First-principles data

Within DFT-LDA, HgMnBa$_2$S$_4$ (space group P4/mmm) (spin polarization neglected) (remark: doubtful: it includes the strain energy of another functional's geometry) is found to have an energy difference ΔE with respect to the ferromagnetically initialised state of 643.7 meV per Mn atom.
MnB4 (space group Immm) (no spin) was studied in GGA-PBE (remark: doubtful: it includes the strain energy of another functional's geometry), where its energy difference ΔE with respect to the ferromagnetically initialised state equals 71.99 meV per Mn atom.
Within r²SCAN, SnMnSe$_3$ (space group R3) (AFM, alternating (0001) planes) (remark: doubtful: it includes the strain energy of another functional's geometry) is found to have an energy difference ΔE with respect to the ferromagnetically initialised state of 52.09 meV per Mn atom.
Within GGA-PBE, ZnMnMgN$_3$ (space group Cc) (spin polarization neglected) is found to have an energy difference ΔE with respect to the ferromagnetically initialised state of 228.2 meV per Mn atom.
Within GGA-PBE, Lu3Mn3Ga2Si (space group P-6) (no spin) (remark: doubtful: it includes the strain energy of another functional's geometry) is found to have an energy difference ΔE with respect to the ferromagnetically initialised state of 473.5 meV per Mn atom.
Within r²SCAN, Mn$_2$SSe (space group R$\bar{3}$m) (spin polarization neglected) (remark: doubtful: it includes the strain energy of another functional's geometry) is found to have an energy difference ΔE with respect to the ferromagnetically initialised state of 2003 meV per Mn atom.
BaMnS3 (space group P63/mmc) (spins alternating (0001) planes) was studied in r²SCAN (remark: doubtful: it includes the strain energy of another functional's geometry), where its energy difference ΔE with respect to the ferromagnetically initialised state equals -25.06 meV per Mn atom.
Within r²SCAN, YMn2GeC (space group Cmcm) (spins alternating (100) planes) (remark: doubtful: it includes the strain energy of another functional's geometry) is found to have an energy difference ΔE with respect to the ferromagnetically initialised state of 12.60 meV per Mn atom.
Within GGA-PBE, SnMn$_3$ (space group P6$_3$/mmc) (AFM, alternating (0001) planes) (remark: doubtful: it includes the strain energy of another functional's geometry) is found to have an energy difference ΔE with respect to the ferromagnetically initialised state of -41.00 meV per Mn atom.
MnSbSe2I (space group C2/m) (no spin) was studied in r²SCAN (remark: doubtful: it includes the strain energy of another functional's geometry), where its energy difference ΔE with respect to the ferromagnetically initialised state equals 2736 meV per Mn atom.
antiperovskite GaMn$_3$C (space group Pm$\bar{3}$m) (AFM, alternating (111) planes) was studied in AM05 (remark: doubtful: it includes the strain energy of another functional's geometry), where its energy difference ΔE with respect to the ferromagnetically initialised state equals 18.39 meV per Mn atom.
Within RPBE+U, Mn$_2$PCl (space group P3m1) (AFM, alternating (11$\bar{2}$0) planes) (remark: doubtful: it includes the strain energy of another functional's geometry) is found to have an energy difference ΔE with respect to the ferromagnetically initialised state of 421.6 meV per Mn atom.
Within DFT-LDA, MnSe2 (space group Pa-3) (no spin) (remark: doubtful: it includes the strain energy of another functional's geometry) is found to have an energy difference ΔE with respect to the ferromagnetically initialised state of 121.2 meV per Mn atom.
Within GGA-PBEsol, Sr2Mn2O5 (space group Pbam) (no spin) is found to have an energy difference ΔE with respect to the ferromagnetically initialised state of 1047 meV per Mn atom.
Mn$_2$O$_3$ (dimanganese trioxide) (space group R$\bar{3}$c) (spin polarization neglected) was studied in HSE03 (remark: doubtful: it includes the strain energy of another functional's geometry), where its energy difference ΔE with respect to the ferromagnetically initialised state equals 1294 meV per Mn atom.
In2Mn2O7 (space group Fd-3m) (no spin) was studied in GGA-PBEsol, where its energy difference ΔE with respect to the ferromagnetically initialised state equals 1203 meV per Mn atom.